Simulation summary

Q: What does HSE06 give for Cu3Au-type MnPt3 (under biaxial strain of -1% in the (111) plane)?
A: The computed electronic band gap is 0.00 eV.

Task: estimate the HSE12+SOC result for Pd5InP [P4/mmm, tetragonal].
Answer: computed electronic band gap 0.00 eV

Task: estimate the HSE06 result for MnZn2CoSe4 [P-42m, tetragonal].
Answer: computed electronic band gap 1.87 eV

Task: estimate the HISS+SOC result for CsK4CuO2S [P4/mmm, tetragonal].
Answer: computed electronic band gap 3.21 eV